DFT results

| Crystal | Symmetry | System | Method | Remark | Result |
|---|---|---|---|---|---|
| TaVO₅ | C2/c, No. 15 | - | HSE06 | - | formation energy per atom -2.68 eV atom⁻¹ |
| ZnSb2Te | R3m | - | r2SCAN+D3(BJ) | doubtful: the gap is so narrow that the bands may be crossed or inverted | calculated band-gap energy 0.09 eV |
| ZnCdMgS₃ | P3m1, No. 156 | - | HSE06 | - | calculated band-gap energy 2.70 eV |
| Hg₂PbMgS₄ | I-42m, No. 121 | - | WC | - | calculated minimum direct band gap 1.495 eV |
| Ti2CGe MAX phase | P63/mmc | +1% biaxial strain in the (10-10) plane | HSE03 | - | volume 13.3 A^3/atom |
| GaBNSb | P3m1, No. 156 | +3.6% isotropic strain within the (0001) plane | HSE06 | - | calculated band-gap energy 0.00 eV |
| GaAl2As2Sb | P3m1 | - | PET-MAD-S 1.6 (machine-learned potential) | - | arithmetic mean of the Voigt and Reuss shear moduli 35.04 GPa; Young's modulus (Voigt–Reuss–Hill average) 87.95 GPa; single-crystal elastic constant C11 110.0 GPa; single-crystal elastic constant C12 35.92 GPa; single-crystal elastic constant C13 30.54 GPa; single-crystal elastic constant C33 124.7 GPa |
| Ga₂Mg₆Sr | P4/mmm, No. 123 | - | PBEsol | - | DOS within ~0.4 eV of EF 0.388 states/eV per atom; arithmetic mean of the Voigt and Reuss shear moduli 24.54 GPa; Young's modulus (Voigt–Reuss–Hill average) 61.26 GPa; single-crystal elastic constant C11 72.35 GPa; single-crystal elastic constant C12 17.08 GPa; single-crystal elastic constant C13 33.11 GPa |
| W₂AlC₂ | Immm, No. 71 | - | PBEsol | - | θD from elastic constants 477.3 K |
| InAl2As3 | Imm2 | -2.4% biaxial strain in the (001) plane | PBEsol | - | strain energy 8.950 meV atom⁻¹; average of the two in-plane principal stresses (tension taken as positive) -2.484 GPa |
| Ag4CuAu3Sb4 | I-42m | - | HSE06 | - | DOS within ~0.4 eV of EF 0.260 states/eV per atom |
| Sr₂OTe | P4/nmm, No. 129 | - | PET-OMAD-S (machine-learned potential) | - | single-crystal elastic constant C44 16.58 GPa; Poisson's ratio (Hill) 0.329 |